Calculations on a Ga atom (bonded to 4 O; 3.27 Å from the defect) at interstitial H (charge -1; as a hydroxyl; nearest metals In at 2.4 Å, In at 2.5 Å, In at 2.9 Å, Ga at 2.9 Å and Ga at 3.3 Å) in non-crystalline In–Ga–Zn oxide with [In]:[Ga]:[Zn] = 3:1:1 with LAK on r²SCAN geometries (remark: such values missed their lab check; a learned potential made the glass; metals trap two of the electrons, and in HSE06 such forms are almost never as stable as charge +1) yield a ⁷¹Ga QCC (C_Q) of 19.8 MHz.

Calculations on a single Cl-for-O substitution in an amorphous oxide with cation composition In:Ga:Zn = 4:2:3 (O site, pre-defect bonds 1.89/1.92 Å to Ga and 2.29/2.30 Å to In, E$_F$ = E$_C$, vs. ½Cl$_2$ and ½O$_2$) with HSE06 (remark: a learned potential made the glass; not checked against measurements; one site in one model) yield a formation energy in charge state +1 of 2.34 eV.